{"compound": "ordered Cd₀.₈Mg₀.₂Te", "space_group": "No. 44", "method": "PET-MAD-S 1.6 (machine-learned potential)", "bulk modulus [GPa]": 37}
{"compound": "TiSi₄C₅", "space_group": "No. 82", "method": "DFT (PBEsol)", "bulk modulus [GPa]": 208}
{"compound": "ordered Ca₂AuAs₀.₅P₀.₅", "space_group": "No. 10", "method": "DFT (PBEsol)", "bulk modulus [GPa]": 40}
{"compound": "ordered Rb₀.₅K₀.₅ZnSb", "space_group": "No. 164", "method": "PET-OMAD-S (machine-learned potential)", "bulk modulus [GPa]": 27}
{"compound": "Ca₃FeCu₂O₆", "space_group": "No. 12", "method": "DFT (PBEsol)", "bulk modulus [GPa]": 131}
{"compound": "ordered CsSi₀.₅Ge₀.₅H₃", "space_group": "No. 6", "method": "DFT (PBEsol)", "bulk modulus [GPa]": 11}
{"compound": "ordered Mn₂FeSi₀.₅Ge₂.₅", "space_group": "No. 71", "method": "SevenNet-0 (machine-learned potential)", "bulk modulus [GPa]": 134}
{"compound": "TaVAu₆", "space_group": "No. 65", "method": "DFT (PBEsol)", "bulk modulus [GPa]": 185}